Ni3GeAs5 in Pmn21; DFT (r2SCAN); mismatch between the filled Ni d states and copper's 0.25 eV